Computed values

Compound	System	Functional	Remark	Result
elementary step CHCCHCHCC* + * → CCCHCHCC* + H* on Mo(110)	-	harmonic transition-state theory on r2SCAN+rVV10//rev-vdW-DF2	the same calculation in rev-vdW-DF2 missed its lab check on barriers	log10 of the forward rate constant in s⁻¹ at 200 °C 3.1; log10 of the forward rate constant in s⁻¹ at 300 °C 4.9; log10 of the forward rate constant in s⁻¹ at 400 °C 6.2; log10 of the reverse rate constant in s⁻¹ at 300 °C, per site at unit coverages 4.0
the reaction Si2H6* + I* → SiH3SiH2* + HI* on Si-terminated tetragonal MoSi2(112)	-	harmonic transition-state theory on rev-vdW-DF2	this method missed its lab check on barriers	log10(k_f/s⁻¹) at 200 °C, per site at unit coverages 1.5; log10(k_f/s⁻¹) at 300 °C, per site at unit coverages 3.3; log10(k_f/s⁻¹) at 400 °C, per site at unit coverages 4.6; log10 of the reverse rate constant in s⁻¹ at 300 °C, per site at unit coverages 8.5
the reaction TaH* + H* → Ta* + H2* on N-terminated ε-TaN(10-11)	-	harmonic transition-state theory on r2SCAN+rVV10//rev-vdW-DF2	the same calculation in rev-vdW-DF2 missed its lab check on barriers; probably too high; no saddle, and the path may rise further; a reactant or product has no intact minimum	log10(k_f/s⁻¹) at 200 °C, per site at unit coverages -7.5; log10(k_f/s⁻¹) at 300 °C, per site at unit coverages -3.2; log10(k_f/s⁻¹) at 400 °C, per site at unit coverages -0.1
reaction SiH3SiH2SiH2* → SiH2SiH2* + SiH3* on Si-terminated MnP-type RhSi(011) (axes b < a < c)	-	harmonic transition-state theory on optB88-vdW//rev-vdW-DF2	the same calculation in rev-vdW-DF2 missed its lab check on barriers	log10 of the forward rate constant in s⁻¹ at 200 °C 6.8; log10 of the forward rate constant in s⁻¹ at 300 °C 7.9; log10 of the forward rate constant in s⁻¹ at 400 °C 8.7; log10 of the reverse rate constant in s⁻¹ at 300 °C, per site at unit coverages 0.5
reaction Ru(dmbd)(CO)2* → Ru(CO)2* + dmbd* on Ru/Si-terminated CsCl-type RuSi(110)	dmbd: 2,3-dimethylbutadiene	harmonic transition-state theory on r2SCAN+rVV10//rev-vdW-DF2	the same calculation in rev-vdW-DF2 missed its lab check on barriers; the saddle has no imaginary mode on a rigid slab	log10 of the forward rate constant in s⁻¹ at 200 °C 1.2; log10 of the forward rate constant in s⁻¹ at 300 °C 3.3; log10 of the forward rate constant in s⁻¹ at 400 °C 4.7; log10 of the reverse rate constant in s⁻¹ at 300 °C, per site at unit coverages 3.7
dissociation of adsorbed Ru(CH2C(CH)CH2)(CO)3 into adsorbed Ru(CO)3 and adsorbed CH2C(CH)CH2 on Ru(10-15)	-	harmonic transition-state theory on rev-vdW-DF2	this method missed its lab check on barriers; the barrier may be too low, as DFT didn't follow the whole path	log10 of the forward rate constant in s⁻¹ at 200 °C 8.8; log10 of the forward rate constant in s⁻¹ at 300 °C 9.5; log10 of the forward rate constant in s⁻¹ at 400 °C 9.9; log10 of the reverse rate constant in s⁻¹ at 300 °C, per site at unit coverages 4.3
reaction Ir(acac)(CO)2* + O* → Ir(CH3C(O)CC(CH3)O)(CO)2* + OH* on Ir(111)	acac: acetylacetonate	harmonic transition-state theory on rev-vdW-DF2	this method missed its lab check on barriers	log10(k_f/s⁻¹) at 200 °C, per site at unit coverages -2.9; log10(k_f/s⁻¹) at 300 °C, per site at unit coverages -0.3; log10(k_f/s⁻¹) at 400 °C, per site at unit coverages 1.5; log10 of the reverse rate constant in s⁻¹ at 300 °C, per site at unit coverages 0.6
the reaction Si2H6* → SiH3SiH2* + H* on Si-terminated C54-TiSi2(111) precovered with 4.4 CH3CH(CH3)O per nm²	1.36 nm² cell	harmonic transition-state theory on RPBE//rev-vdW-DF2	the surface itself rearranges; the layer rearranges into a lower form than its reference; an adsorbed state may be short-lived; the layer has a lower arrangement that the search missed; counts from the reactant's rearranged layer; the top may be too high, as its layer is in a higher form than the reactant's; the search may have missed a lower arrangement of the layer; the barrier may be far too high, as the top wasn't joined to the reactant; no saddle, as the path falls straight to the products; further bonds break past the saddle; the reactant is unbound in this method, so this means little	log10 of the forward rate constant in s⁻¹ at 200 °C -9.5; log10 of the forward rate constant in s⁻¹ at 300 °C -6.3; log10 of the forward rate constant in s⁻¹ at 400 °C -4.1